Calculated properties

A-site-ordered perovskite CaCu3Fe4O12 [Im-3, No. 204]
functional: r2SCAN+U
enthalpy of formation: -1.45 eV per atom

W3Ru3Cd [Cm]
functional: r²SCAN
density: 14.63 g cm⁻³
signed distance to the hull of all other phases (positive above): 66 meV/atom
cohesive energy (E_coh): 6.23 eV per atom
DOS at E_F: 0.65 per eV per atom

VTe2 [P-3m1]
functional: r²SCAN
μ_0M (r2SCAN): 0.00 T

Ti-Cr-Sn compound TiCrSn4 [P6222, No. 180]
functional: r²SCAN
enthalpy of formation: 0.00 eV per atom

ScVWO7 [P1]
functional: r2SCAN+rVV10
density: 5.12 g cm⁻³
signed distance to the hull of all other phases (positive above): 54 meV/atom
cohesive energy (E_coh): 6.54 eV per atom

Ca6TcO8 (calcium technetium oxide) [Fm-3m, No. 225]
functional: r²SCAN
calculated electronic band gap: 2.06 eV

Ni4GeAs [Pnma], (110) surface, no spin
functional: r²SCAN
surface energy σ: 1.11 J m⁻²

Ti2ReB3 (titanium rhenium boride) [Pnma, No. 62]
functional: r²SCAN
magnetization M: 0.00 μ_B/atom

B6O [Cmcm, No. 63]
functional: r²SCAN
density: 2.63 g cm⁻³
signed distance to the hull of all other phases (positive above): -41 meV/atom
cohesive energy (E_coh): 6.47 eV per atom
measured: B6O (R-3m): density 2.601 g/cm³

CoHf2O5 (cobalt hafnium oxide) [Cmc21, No. 36]
functional: r2SCAN+U
magnetization M: 0.00 μ_B/atom

ZnMn3S4 (zinc manganese sulfide) [Pmn21, No. 31]
functional: r²SCAN
compression modulus: 65 GPa

post-spinel NaV2O4
functional: r²SCAN
enthalpy of formation: -2.57 eV per atom

Nb-Ga compound NbGa4 [Im-3m, No. 229]
functional: r²SCAN
magnetization M: 0.11 μ_B/atom

CdIn4I4Br2 [P4/mnc, No. 128]
functional: HSEsol
magnetization M: 0.00 μ_B/atom

Be2AlO2N [P-3m1, No. 164]
functional: r²SCAN
mean atomic volume: 7.5 Å^3/atom

Sr4S3 (strontium sulfide) [R-3m, No. 166]
functional: r²SCAN
mean atomic volume: 31.6 Å^3/atom

W4CrFePtCu [P21/m, No. 11]
functional: r²SCAN
magnetization M: 0.00 μ_B/atom

InTi3N5 (indium titanium nitride) [Cm, No. 8]
functional: r²SCAN
enthalpy of formation: -1.21 eV per atom

Ir-Ag compound IrAg [P-3m1, No. 164]
functional: r²SCAN
mean atomic volume: 15.5 Å^3/atom

BiPtAlSe4 [P21/m]
functional: r2SCAN+rVV10
mean atomic volume: 26.7 Å^3/atom

SrCaCo4P4 (strontium calcium cobalt phosphide) [P4/mmm, No. 123], double counting: fixed, bands: pbesol, kelvin: 600
functional: PBEsol+DMFT at 600 K with a fixed double counting, paramagnetic
DMFT bandgap E_g in the PM phase: 0.0 eV
DMFT mass enhancement 1/Z: 1.53
γ per formula unit (DMFT): 47.5 mJ/(mol K²)
DMFT long-time local moment along one axis in the paramagnetic state, maximum over sites: 0.32 Bohr magnetons
highest DMFT-calculated instantaneous local moment along the quantization axis: 1.39 Bohr magnetons

Cu2Co5O8 (copper cobalt oxide) [P2/m, No. 10]
functional: r2SCAN+U
calculated electronic band gap: 0.80 eV

ZnScO (zinc scandium oxide) [P4/mmm, No. 123]
functional: r²SCAN
density: 4.34 g cm⁻³
signed distance to the hull of all other phases (positive above): 372 meV/atom
cohesive energy (E_coh): 4.71 eV per atom
DOS at E_F: 0.37 per eV per atom

NbVSe8 (niobium vanadium selenide) [P422, No. 89]
functional: r²SCAN
density: 5.77 g cm⁻³
signed distance to the hull of all other phases (positive above): 76 meV/atom
cohesive energy (E_coh): 3.65 eV per atom
DOS at E_F: 0.20 per eV per atom

CuFe2S4 (copper iron sulfide) [R3m, No. 160]
functional: r²SCAN
maximum local magnetic moment: 1.79 Bohr magnetons
magnetization: 0.00 T
energy of the lowest non-ferromagnetic order relative to the ferromagnetic state: -12 meV per magnetic atom

Hf2MoO5 (hafnium molybdenum oxide) [P-1, No. 2]
functional: r²SCAN
magnetization M: 0.00 μ_B/atom

Gd3TiO6 [R-3]
functional: PET-OMat, harmonic, on a structure that the potential relaxed and DFT didn't
minimum optical mode frequency at Γ from a machine-learning force field (MLFF, imaginary modes negative): 79 cm⁻¹
ω_max(Γ) (MLIP, no LO-TO splitting): 545 cm⁻¹
phonon ω_min over cell-doubling q (ML potential, < 0 if imaginary): 55 cm⁻¹
MLIP minimum phonon frequency ω_min (negative if imaginary, otherwise 0): 0 cm⁻¹
highest phonon wavenumber calculated with a machine-learning force field: 545 cm⁻¹
MLIP-predicted mean phonon wavenumber: 275 cm⁻¹

AgZn5C3 [Pmc21]
functional: r²SCAN
mean atomic volume: 13.2 Å^3/atom

InTi3N3 (indium titanium nitride) [P4/nmm, No. 129]
functional: r²SCAN
magnetization M: 0.00 μ_B/atom

ScAl2B6 [P6/mmm]
functional: r²SCAN
enthalpy of formation: -0.35 eV per atom

ordered Rb3AsTe0.5Se1.5S2 [Cm, No. 8]
functional: HSE06
enthalpy of formation: -0.89 eV per atom

CoSnF7 [Imma]
functional: r2SCAN+U+rVV10
enthalpy of formation: -2.37 eV per atom